{"compound": "Ta2MoGeSi5", "space_group": "Cm", "method": "LDA", "calculated band gap [eV]": 0.00}
{"compound": "AlB2-type HfB2", "space_group": "P6/mmm", "system": "-1.6% uniaxial strain along [0001]", "method": "SCAN", "density of states within about 0.2 eV of the Fermi level [states/eV per atom]": 0.097, "energy relative to the unstrained cell [meV/atom]": 3.549, "uniaxial stress, positive in tension [GPa]": -6.956}
{"compound": "Mo2Se3Te", "space_group": "P3m1", "system": "+2.4% uniaxial strain along [11-20], other dimensions held", "method": "PBE+D3(BJ)", "energy relative to the unstrained cell [meV/atom]": 5.768, "uniaxial stress, positive in tension [GPa]": 3.739}
{"compound": "InGa3S4", "space_group": "P3m1", "method": "LDA", "volume [Å³/atom]": 21.5}
{"compound": "RuCoNiAl", "space_group": "F-43m", "method": "PET-OMat-S (machine-learned potential)", "formation energy [eV/atom]": -0.17}
{"compound": "RbMgF3", "space_group": "Pm-3m", "system": "on the lattice of KMgF3", "method": "LAK", "calculated band gap [eV]": 9.04}
{"compound": "L21 TaFe2Al", "method": "PET-OMat-S (machine-learned potential)", "volume [Å³/atom]": 12.9}
{"compound": "NiCuAl2", "space_group": "P4/mmm", "system": "on the lattice of RuCuAl2", "method": "PBEsol", "magnetic moment [μB/atom]": 0.00}
{"compound": "Mg2CdZn3O6", "space_group": "P3m1", "system": "-1.2% biaxial strain in the (11-20) plane", "method": "PBEsol", "strain normal to the (11-20) plane [%]": 1.044}
{"compound": "MnPtGa", "space_group": "P63/mmc", "system": "-1.6% biaxial strain in the (0001) plane", "method": "TPSS", "density of states within about 0.2 eV of the Fermi level [states/eV per atom]": 0.546, "spin polarisation near the Fermi level [%]": -33.92, "largest spin moment on one atom [μB]": 3.240}
{"compound": "Mg2CdZnSe4", "space_group": "Pm", "system": "-1% uniaxial strain along [100]", "method": "PBE", "longest distance from Se to its first shell of neighbours [Å]": 2.672, "mean transverse strain [%]": 0.298}
{"compound": "CuAu-I-type MnPt", "system": "+3% biaxial strain in the (001) plane", "method": "PBE", "remark": "doubtful: the run may have ended in a false, metastable or unconverged electronic or spin state", "density of states within about 0.4 eV of the Fermi level [states/eV per atom]": 0.408, "largest spin moment on one atom [μB]": 4.147, "energy relative to the unstrained cell [meV/atom]": 12.48, "mean in-plane stress, positive in tension [GPa]": 4.270, "observed": "unstrained MnPt (P4/mmm): ordered moment = 4.3 μB (for Mn, neutron diffraction)"}
{"compound": "zinc-blende CdS", "space_group": "F-43m", "system": "at 3 GPa", "method": "PBE", "remark": "doubtful", "mean electronic relative permittivity": 6.147, "long-wavelength refractive index (mean over directions)": 2.479, "observed": "CdS (hawleyite, F-43m) at ambient pressure: refractive index = 2.5 (at 589 nm); CdS (zincblende, F-43m) at ambient pressure: electronic permittivity = 5.27"}
{"compound": "Pt2Si", "space_group": "I4/mmm", "system": "+3.6% uniaxial strain along [100], other dimensions held", "method": "CHGNet 0.3.0 (machine-learned potential)", "remark": "doubtful", "energy relative to the unstrained cell [meV/atom]": 13.19, "uniaxial stress, positive in tension [GPa]": 7.266}
{"compound": "ZnSiN2", "space_group": "P3m1", "method": "PBE", "hole mass (harmonic mean over directions) [m_e]": 0.585, "energy relative to the Pna21 structure [meV/atom]": 329.2}
{"compound": "cubic perovskite CsPbBr3", "system": "+0.8% uniaxial strain along [111]", "method": "PBE", "electron effective mass [m_e]": 0.23}
{"compound": "CaZn2O3", "space_group": "P3m1", "method": "PBE", "formation energy [eV/atom]": -1.83}
{"compound": "Hg2PCl", "space_group": "R3m", "method": "PW91", "density of states within about 0.2 eV of the Fermi level [states/eV per atom]": 0.152}
{"compound": "LaLi", "space_group": "Pm-3m", "method": "PET-OMAD-S (machine-learned potential)", "formation energy [eV/atom]": 0.09}
{"compound": "HfNb2TiO8", "space_group": "Pm", "system": "-1.2% uniaxial strain along [100]", "method": "r²SCAN", "lattice constant a [Å]": 4.741, "lattice constant b [Å]": 3.044, "lattice constant c [Å]": 9.660, "density [g/cm³]": 6.434, "mean distance to the nearest neighbour [Å]": 1.992, "shortest distance from Ti to its first shell of neighbours [Å]": 1.947}
{"compound": "WO3", "space_group": "Pbca", "system": "-1% uniaxial strain along [001]", "method": "PBE", "lattice constant a [Å]": 7.609, "lattice constant b [Å]": 7.852, "lattice constant c [Å]": 7.640, "density [g/cm³]": 6.747, "mean distance to the nearest neighbour [Å]": 1.810, "shortest distance from O to its first shell of neighbours [Å]": 1.784, "observed": "unstrained WO3 (P21/c): density = 7.16 g/cm³ (specific gravity)"}
{"compound": "PbSnI6", "system": "nanosheet, +1.2% biaxial strain in its plane", "method": "PBEsol", "mean distance to the nearest neighbour [Å]": 2.915, "height between the outermost atoms [Å]": 3.410, "shortest distance from Sn to its first shell of neighbours [Å]": 2.874, "longest distance from Sn to its first shell of neighbours [Å]": 2.879}
{"compound": "WSSe", "system": "nanosheet", "method": "MACE-MPA-0 (machine-learned potential)", "mean in-plane Young's modulus of the sheet [N/m]": 86.64}
{"compound": "YAlO3", "space_group": "R32", "method": "PBE", "electron effective mass [m_e]": 0.51}
{"compound": "WP2", "space_group": "C2/m", "system": "+1.5% uniaxial strain along [010]", "method": "PET-MAD-S 1.6 (machine-learned potential)", "energy relative to the unstrained cell [meV/atom]": 2.373, "uniaxial stress, positive in tension [GPa]": 3.267}
{"compound": "In5Ga2NAs6", "space_group": "R3m", "method": "PET-OMAD-S (machine-learned potential)", "bulk modulus [GPa]": 60}
{"compound": "ErNbS4", "space_group": "I-4m2", "method": "MACE-MPA-0 (machine-learned potential)", "remark": "without LO-TO splitting", "highest zone-center phonon [cm-1]": 311}
{"compound": "Ba2CaSn3O9", "space_group": "Cmmm", "system": "on the lattice of Ba2CaTi3O9", "method": "PBE", "remark": "doubtful", "calculated band gap [eV]": 1.95}
{"compound": "Hf2Au", "space_group": "I4/mmm", "system": "+1.5% biaxial strain in the (001) plane", "method": "LDA", "density of states within about 0.2 eV of the Fermi level [states/eV per atom]": 0.410, "mean Fermi velocity [10⁵ m/s]": 4.410}
{"compound": "CsBr2Cl", "space_group": "P4/mmm", "method": "GW (G0W0 from PBE)", "remark": "doubtful: the step to a band edge, which was taken from another method's bands, may not hold here", "calculated smallest direct gap [eV]": 3.707}
{"compound": "Ni3Sb", "space_group": "P63/mmc", "method": "PBEsol", "formation energy [eV/atom]": -0.18, "observed": "Ni3Sb (δ, Pmmn): formation enthalpy = -75.3 kJ/mol"}
{"compound": "Cd2SnZnO4", "space_group": "Pmm2", "system": "-1.5% uniaxial strain along [001]", "method": "HSE06@PBE", "calculated band gap [eV]": 1.42}